Calculated properties

[HSE06+D3(BJ)-ATM] TiCs₂BrICl₄ (I4mm, tetragonal) (remark: doubtful: it includes the strain energy of another functional's geometry): enthalpy of mixing ΔH_mix from the I4mm end members Cs₂TiBrI₅ and Cs₂TiBrCl₅ = 6.830 meV/atom